DFT results

SiGe5N8 (Pm), neutral Ge vacancy (site 3 of 5), 28-atom cell by r2SCAN → net spin moment of the cell 4 μB
orthorhombic Ba2SrO3 (Fddd, orthorhombic), N_O (site 1 of 2), on 1 of 12 sublattice sites by SCAN → net spin moment of the cell 1.001 μB
2H-YCuO2 (P63/mmc, hexagonal), Ru_Y, on 1 of 8 sublattice sites by r2SCAN → net spin moment of the cell 1 μB, largest spin moment on one atom 0.775 μB
Zn2GeO4 (R-3), Bi substituting for Ge, 1 in 6 by r2SCAN+D3(BJ)-ATM → net spin moment of the cell 1 μB, largest spin moment on one atom 0.309 μB
rhombohedral Al6C3N2 (R-3m, rhombohedral), As_Al (next to 3 C), on 1 of 18 sublattice sites by TM (remark: doubtful: the moment doesn't fit the electron count, so bands are partly filled on this k-mesh) → net spin moment of the cell 0.700 μB, largest spin moment on one atom 0.018 μB
ordered inverse spinel Zn2TiO4, Ga_Ti, on 1 of 4 sublattice sites by DSH (remark: doubtful) → net spin moment of the cell 1 μB
HgCoC4N4S4 (C2), neutral H interstitial, 28-atom cell by PBEsol+U → net spin moment of the cell 5 μB, largest spin moment on one atom 2.670 μB
ZrTiZn4 (F-43m), neutral Zn vacancy, 24-atom cell by HSE06 (remark: doubtful) → net spin moment of the cell 10.82 μB
cubic BN (F-43m, cubic), V_B^0, simulation box of 54 atoms by PBEsol → net spin moment of the cell 1.073 μB, largest spin moment on one atom 0.162 μB
Rb2LiAsO4 (Cmc21), F substituting for O (site 3 of 3), 1 in 24 by LDA → net spin moment of the cell 1 μB, largest spin moment on one atom 0.221 μB
tetragonal Ca2CoNi3P4 (P-4m2, tetragonal), V_Ca^0, simulation box of 40 atoms by r2SCAN (remark: doubtful) → net spin moment of the cell 7.332 μB
Fe3Nb3SO11 (P1), far pair by HSE06 (remark: not the ground state; doubtful: the run may have ended in a false, metastable or unconverged electronic or spin state) → net spin moment of the cell 28 μB
tetragonal Fe4NiAl5 (P4/mmm, tetragonal), Pt_Ni, on 1 of 4 sublattice sites by PBEsol (remark: doubtful) → net spin moment of the cell 9.196 μB
monoclinic CoCuF6 (C2/m, monoclinic), Ag_Cu, on 1 of 4 sublattice sites by BEEF-vdW (remark: doubtful: the cells may be in different spin or electronic states, so their differences needn't come from the stated change) → net spin moment of the cell 16.02 μB
α-As2Te3 (C2/m, monoclinic), vanadium-on-Te substitution (site 1 of 3), dopant: V, 5.56% by BEEF-vdW → net spin moment of the cell 3.047 μB, largest spin moment on one atom 2.300 μB
orthorhombic BaLa2Te4 (Cmcm, orthorhombic), Bi_Te (next to 2 Ba and 2 La), on 1 of 16 sublattice sites by AM05 → net spin moment of the cell 1 μB, largest spin moment on one atom 0.600 μB